An O atom (bonded to 1 In, 1 Ga and 1 Zn; 3.40 Å from the defect) at interstitial H (charge -1; as a hydroxyl; nearest metals Ga at 2.2 Å, Ga at 2.3 Å, Ga at 2.6 Å, Zn at 2.7 Å and Ga at 2.8 Å) in amorphous InGaZnO₄ quenched at 270 K/ps was studied in HSE06 on r2SCAN geometries (remark: such values missed their lab check; a learned potential made the glass; metals trap two of the electrons, and in HSE06 such forms are almost never as stable as charge +1; includes a lasting rearrangement of the glass), where its ¹⁷O quadrupole coupling constant (C_Q) equals 5.34 MHz.